{"compound": "Cr2Fe", "space_group": "Cmcm", "method": "OFR2", "magnetic moment [μ_B/atom]": 0.61}